We ran r2SCAN+rVV10 on B3-type GaN with cation-site occupancies of 4.17% Li and 8.33% Hf (0 GPa, Ga$_{42}$Hf$_4$Li$_2$N$_{48}$ quasirandom supercell, single configuration) and found that its mean Bader charge on Ga atoms is 1.64 e, its mean Bader charge on Li atoms is 0.87 e, its mean Bader charge on Hf atoms is 2.31 e and its mean Bader charge on N atoms is -1.67 e. When the reaction CH3NC(CH3)(O)NCH3* → Me-amd* + O* on Co(0001) (Me-amd: N,N'-dimethylacetamidinate) is calculated with RPBE//rev-vdW-DF2, the activation energy (E$_a$) relative to the adsorbed reactant state is 0.17 eV. We ran rev-vdW-DF2 on the elementary step SiH$_2$N(CH$_3$)$_2$* → SiHN(CH$_3$)$_2$* + H* at the Co/Si-terminated (110) surface of CoSi$_2$ (remark: not checked against measurements) and found that its energy change of the surface reaction, each species adsorbed on its own is 0.04 eV. When Lu on Hf's site next to Zr on Hf's site in monoclinic HfO2 [P21/c] (charge -1, atom: O with 1 Zr at 2.00 Å, 1 Hf at 2.09 Å and 1 Lu at 2.15 Å, 2.0 Å from the defect) is calculated with HSE06 ΔSCF on r2SCAN geometries (remark: such values missed their lab check), the ΔE$_B$(O 1s) relative to the same site in the perfect lattice is -0.56 eV and the ΔE$_B$(O 1s) relative to the perfect-crystal O site average is -0.82 eV. We ran r2SCAN + one-dimensional multiphonon theory with HSE06 coupling on the Al$_{Si}$–C$_{i}$ pair in diamond cubic Si [No. 227] (total magnetization (μB): 1 for q = 0, 0 for q = -1, metastable minimum for q = 0) (remark: from an extrapolated curve; other routes probably dominate; such values missed their lab check badly, and real capture can be far faster) and found that its direct MPE hole capture cross section at 300 K (initial charge -1) is 7.7e-18 cm². We ran HSE06 on r2SCAN geometries on an O atom (bonded to 4 In; 3.85 Å from the defect) at interstitial H (charge +1; as a hydroxyl; nearest metals Zn at 2.5 Å, In at 2.6 Å, In at 2.6 Å, In at 3.3 Å and Zn at 3.4 Å) in In-Ga-Zn oxide (amorphous, 4:1:1 metal atomic ratio) (remark: such values missed their lab check; a learned potential made the glass) and found that its ¹⁷O NMR quadrupolar coupling parameter C_Q is -3.24 MHz. When NH$_3$-assisted hydrolysis of the Si–C bond in Si(OSiH$_3$)(OH)$_2$-CH$_3$ (a low-k organosilicate cluster model) in aqueous solution (3 additional explicit H₂O, etchant at 1 mol L⁻¹, associative reaction path) is calculated with ωB97M-V/SMD//B3LYP-D4 (remark: this method missed its lab check; the change with temperature is unreliable), the maximum Gibbs energy rise from the reactants or any minimum to a later transition state at 80 °C is 164.3 kJ mol⁻¹ and the log10 of the per-bond transition state theory rate in s⁻¹ at 80 °C in 1 M etchant is -11.4. We ran r²SCAN on Ni$_3$Si [No. 221] (L1₂ structure) and found that its nickel (Ni) Bader charge on the site next to 8 Ni and 4 Si is -0.17 e and its Bader atomic charge on Si, site with 12 Ni neighbours is 0.50 e. We ran RPBE//rev-vdW-DF2 on TiCl$_4$ on γ-TiAl(110), Al-terminated, precovered with H (8.8 nm⁻²) (cell cross-section 1.37 nm^2) (remark: the same calculation in rev-vdW-DF2 missed its lab check on clean surfaces) and found that its adsorption energy (negative values indicate binding) is -1.42 eV and its adsorption energy penalty vs. the clean surface (positive = weaker binding) is -0.15 eV. We ran ωB97M-V/C-PCM//B3LYP-D4 on the aqueous reaction HF + Sn(OH)3(OSiF3) → SiF4 + Sn(OH)4 (undissociated molecules at 1 mol/L in pure water, no explicit solvent) (remark: checked against only a few measurements) and found that its ΔG of reaction (25 °C) is -9.4 kJ mol⁻¹. We ran ωB97M-V//ωB97X-D3(BJ) on gaseous Hf(OMe)3(OMe2) (name: (dimethyl ether)trimethoxohafnium) (remark: not checked against measurements) and found that its electron affinity (adiabatic, anion in loosely held pieces) is 0.14 eV. We ran RPBE//rev-vdW-DF2 on adsorbed H$_2$ on Si-terminated NiSi$_2$(111) carrying 13.0 pre-adsorbed Ni per nm² (cell cross-section 1.15 nm^2) (remark: the same calculation in rev-vdW-DF2 missed its lab check on clean surfaces) and found that its adsorption energy (negative values indicate binding) is -0.30 eV. We ran binary-encounter-Bethe (BEB) theory on G0W0 levels//ωB97X-D3(BJ) on gaseous SbMe2(OiPr) (name: isopropoxodimethylantimony) (remark: not checked against measurements) and found that its σ$_{ion}$ (total, electron impact, 10 eV) is 0.307 Å², its σ$_{ion}$ (total, electron impact, 12 eV) is 1.17 Å², its σ$_{ion}$ (total, electron impact, 15 eV) is 3.37 Å², its σ$_{ion}$ (total, electron impact, 20 eV) is 8.45 Å², its σ$_{ion}$ (total, electron impact, 30 eV) is 15.5 Å² and its σ$_{ion}$ (total, electron impact, 50 eV) is 21.0 Å². We ran CCSD(T)//ωB97X-D3(BJ) on the gas-phase dissociative ionization e⁻ + YCl2(NEt2) → YCl2⁺ + NEt2 + 2 e⁻ (remark: not checked against measurements) and found that its 0 K thermochemical limit for the reaction is 10.56 eV. When gaseous RhCp(vtms)(CO)⁻ (doublet, anion of: carbonyl(cyclopentadienyl)(vinyltrimethylsilane)rhodium) is calculated with ωB97X-D3(BJ), the Hirshfeld spin population on the vinyltrimethylsilane ligand is 0.01 and the Hirshfeld N$_α$ − N$_β$ for the carbonyl ligand is 0.33. We ran HSE on vanadium (V, which isn't a vacancy) on Zr's site in monoclinic ZrO2 [P21/c] (charge 0, spin 1/2, about C1 symmetry, nucleus: Zr with 7 O at 2.04 to 2.29 Å, 3.15 Å from the atom with the most spin) (remark: hardly checked against measurements for such a metal; the isotropic part is numerically unsure by about 3 MHz; the isotropic part lacks core polarization) and found that its ⁹¹Zr isotropic hyperfine coupling constant is -15.0 MHz. When an F atom (in F4Ta; bonded to Ta, and to Si of the surface) of reacted TaF5 (split into F4Ta (on Si) and F (on Si)) on clean (010) face of orthorhombic NiSi (Pnma, shortest axis b) (at a coverage of 0.89/nm²) is calculated with r2SCAN on r2SCAN+rVV10 geometries (remark: the thin slab distorts; the surface is metastable, as it has a lower form; other products may be lower), the ground-state partial charge on F from Bader analysis is -0.86 e, the q$_{Bader}$(F) with the core hole (hole charge included) is -0.12 e and the increase in the adsorbate's Bader electron population with the core hole (an overestimate of the charge transfer) is 0.52. We ran harmonic transition-state theory on r2SCAN+rVV10//rev-vdW-DF2 on the reaction Ir(C2H4)2(Cp)* + H* → Ir(C2H4)2* + CpH* on Si-terminated IrSi(011) (axes b < a < c) (remark: the same calculation in rev-vdW-DF2 missed its lab check on barriers; the path may rise further; the barrier may be far too high, as the path may not begin at the reactant's lowest pose; only an estimate, as no saddle converged) and found that its log10 of the site-normalized forward rate constant in s⁻¹ at unit coverages, 200 °C is -5.9, its log10 of the site-normalized forward rate constant in s⁻¹ at unit coverages, 300 °C is -2.2, its log10 of the site-normalized forward rate constant in s⁻¹ at unit coverages, 400 °C is 0.4 and its log10(k$_{rev}$/s⁻¹) at 300 °C, per site at unit coverages is -17.8. When the surface reaction NH$_3$* → NH$_2$* + H* on the (0001) face of ruthenium at an initial methylcyclopentadienyl (MeCp) coverage of 1.9 nm⁻² (cell cross-section 1.59 nm^2) is calculated with r2SCAN+rVV10//rev-vdW-DF2 (remark: not checked against measurements), the energy change of the surface reaction, each species adsorbed on its own is -0.46 eV. We ran r²SCAN on a Zn atom (bonded to 4 O; 3.63 Å from the defect) at an O vacancy with one H 4.0 Å away (charge -1; as H on metal; the missing O was bonded to 1 In, 1 Ga and 1 Zn; the metals nearest to the vacant site are Ga at 1.4 Å, In at 1.7 Å, Zn at 2.2 Å, Zn at 3.3 Å and In at 3.5 Å) in InGaZnO$_4$ with an amorphous structure (remark: such values missed their lab check; a learned potential made the glass; metals trap two of the electrons, and in HSE06 such forms are almost never as stable as charge +1) and found that its ⁶⁷Zn C_Q is -22.4 MHz and its electric-field-gradient (EFG) asymmetry η is 0.36. When a vacancy of Ge in rutile GeO2 [P42/mnm] (net spin 1 μB at charge -3 and 0 μB at charge -4) is calculated with DD-r2SCAN (remark: such values missed their lab check), the vertical transition energy for radiative electron capture, initial charge state -3 is 0.61 eV, the vertical optical ionization energy, electron to the conduction band, initial charge state -4 is 3.57 eV, the classical (Franck-Condon) emission energy for radiative hole capture at charge -4 is 1.43 eV and the vertical excitation energy from the VBM to the defect level, initial charge state -3 is 4.39 eV. We ran HSE on Ru$_{Ga}$ in cubic GaP (charge -1, spin 1, about C3v symmetry, nucleus: P with 1 Ru at 2.30 Å and 3 Ga at 2.33 to 2.37 Å, 2.3 Å from the atom with the most spin, mean of 3 alike) (remark: the ground state is unsure; the isotropic part lacks core polarization) and found that its ³¹P HFC A$_{xx}$ (principal value of smallest magnitude) is 41.2 MHz, its median-magnitude eigenvalue of A(³¹P) is 42.5 MHz and its ³¹P HFC A$_{zz}$ (principal value of largest magnitude) is 70.6 MHz. We ran harmonic transition-state theory on RPBE//rev-vdW-DF2 on the reaction Cu(P(CH3)3)(Cp)* → Cu(Cp)* + P(CH3)3* on Al-terminated θ-CuAl2(001) precovered with 15.9 Al per nm² (1.83 nm² cell) (remark: an adsorbed state may be short-lived; may be too fast, as any rise to the separated fragments isn't counted) and found that its log10 k$_{fwd}$ (s⁻¹) at 200 °C is 7.9, its log10 k$_{fwd}$ (s⁻¹) at 300 °C is 8.8 and its log10 k$_{fwd}$ (s⁻¹) at 400 °C is 9.4. When an O atom (bonded to 4 In; 3.22 Å from the defect) at interstitial H (charge -1; as a hydroxyl; nearest metals Zn at 2.5 Å, In at 2.5 Å, Zn at 2.5 Å, In at 2.9 Å and Zn at 3.1 Å) in amorphous oxide of In and Zn in the atomic ratio 2:1 is calculated with r²SCAN (remark: such values missed their lab check; a learned potential made the glass; it may ionize in a larger cell; metals trap two of the electrons, and in HSE06 such forms are almost never as stable as charge +1), the ¹⁷O NMR quadrupolar coupling parameter C_Q is -2.50 MHz and the electric-field-gradient (EFG) asymmetry η is 0.59. We ran r²SCAN on vacancy-mediated migration of Cd in Al$_3$Sc [No. 221] (substitutional on the Al site, paired with V_Al) and found that its QTAIM (Bader) net atomic charge of Cd at the saddle point is -0.94 e, its m_Cd at the TS is 0 μB, its transition-state relaxation volume is 8.2 Å3, its shortest Cd-Al interatomic distance at the saddle point is 2.88 Å and its shortest Cd-Sc interatomic distance at the saddle point is 2.92 Å. When the fourth transition state in the aqueous cleavage of the Si-O bond of Si(OH)3-OSi(CH3)3 (a cluster model of a silylated oxide or low-k film) by HF with H3O⁺ (3 further explicit waters, etchant at 1 mol/L, its parts already together, associative path; at this point: Si-O breaks) is calculated with B3LYP-D4/C-PCM, the Si-O bond distance (bond to the leaving group) is 2.490 Å and the imaginary frequency magnitude is 91 cm^-1. When Mn$_{i}$ in MoSi$_2$ [No. 139] is calculated with PBEsol on r2SCAN geometries (remark: not checked against measurements; may not be converged with the cell's size), the solution energy of Mn relative to bulk Mn is 4.54 eV. We ran HISS on near-interfacial V_O in an amorphous HfO$_2$/InGaZn$_4$O$_7$ bilayer, both layers amorphous (0.2 Å into the amorphous HfO2 from interface 1, total charge +2, reaction: H in the O vacancy + H on a nearby anion → the vacancy + H2) (remark: one path at one site in one model; the vacancy has moved by the end; may include a change elsewhere in the stack; not checked against measurements) and found that its E$_a$,rev is 1.40 eV and its reaction energy (negative = exothermic) is -0.26 eV. We ran harmonic transition-state theory on r2SCAN+rVV10//rev-vdW-DF2 on the reaction (CH3)3CNH2* → CH3C(CH2)(CH3)NH2* + H* on Ir(111) precovered with 2.5 Me-amd per nm² (1.61 nm² cell, Me-amd: N,N'-dimethylacetamidinate) (remark: the same calculation in rev-vdW-DF2 missed its lab check on clean surfaces' barriers; any barrier to entering the layer is left out; may be too fast, as any rise to the separated fragments isn't counted) and found that its log10 of the reactive sticking coefficient at 300 °C, neglecting site blocking by the layer is -0.9. When the reaction Si-O + NH3 → Si-NH2 + H-O of one molecule with one Si-O bond in amorphous-phase Y$_2$Si$_2$O$_7$ (scission of one typical 1.64 Å bond, first shell of attacked Si: 4 O, of departing O: 1 Si + 2 Y, O-centered angles involving this bond 121° and 128°) is calculated with transition-state theory on r2SCAN+rVV10 (remark: not checked against measurements; a learned potential made the glass; other bonds change too; the search is unsure in glasses with a metal; the highest of 4 saddles; the H passes by way of another atom; rough, as the saddle's unstable mode wasn't resolved; a higher saddle may lie on the way; no tunnelling or back reaction), the log10 of the reaction rate per bond in s⁻¹ at 400 °C, in equilibrium with the gas at 1 bar is -14.6 and the log10 of the reaction rate per bond in s⁻¹ at 900 °C, in equilibrium with the gas at 1 bar is -6.5. When the gas-phase protolysis SnCl2 + HBr → SnBrCl + HCl is calculated with r2SCAN-D4//ωB97X-D3(BJ), the heat of reaction ΔH at 298 K is -11.2 kJ mol⁻¹. We ran rev-vdW-DF2 on an ordered monolayer of the carboxylic acid C19H38O2 (R-COOH → RCOO* + H*, R = octadecyl, H* on a surface anion) on uncoated beta-Ga$_2$O$_3$(010) (2.91 molecules per square nanometre, with 2 in the computational cell) (remark: this kind of calculation missed its lab check; such tilts were far too large) and found that its mean polar angle of the tail axes w.r.t. the surface normal is 59 degrees.